| Formula | System | Functional | Remark | Vacuum level difference between the polar faces (positive minus negative) [eV] |
|---|---|---|---|---|
| vacuum-separated ZrO2 (001) slab containing 6 cation planes and constructed from the non-centrosymmetric orthorhombic structure (space group Pca2_1) | polar axis c, at -1.5% biaxial strain, with 1 × (OH⁻ added on the positive face and H⁺ added on the negative face) per 26 Å² cell | PBEsol on r2SCAN+rVV10 geometries | not checked against measurements; sensitive to the arrangement of H | -0.44 |